First-principles data

Zr4C3As (P63/mmc), (10-12) surface by DFT-r2SCAN -> work function 3.4 eV
BiSe2 (P-3m1), (10-11) surface by r²SCAN+rVV10 -> work function 3.9 eV
orthorhombic ScGe2 (Cmcm), (101)-oriented surface by DFT-r2SCAN -> work function 4.0 eV
cubic Co2MoAl (Fm-3m), (211)-oriented surface by DFT-r2SCAN -> work function 4.3 eV
ScPtGa2 (Cmcm), (010) surface by DFT-r2SCAN -> work function 3.8 eV
orthorhombic Li2Ni2Ga3 (Cmmm), (001)-oriented surface, spin-unpolarized by DFT-r2SCAN -> work function 3.8 eV
orthorhombic Er6Cu2Al (Immm), (110)-oriented surface by DFT-r2SCAN -> work function 3.5 eV
HfTa2AlB4 (P63/mmc), (10-16) surface by DFT-r2SCAN -> work function 4.3 eV
orthorhombic NbGaSi (Cmcm), (111)-oriented surface by DFT-r2SCAN -> work function 4.3 eV
BiTe (C2/m), (001) surface by DFT-r2SCAN -> work function 5.1 eV
orthorhombic KWO3 (Cmcm), (010)-oriented surface by DFT-r2SCAN -> work function 1.3 eV
tetragonal Ta3B2 (P4/mbm), (211)-oriented surface by DFT-r2SCAN -> work function 4.1 eV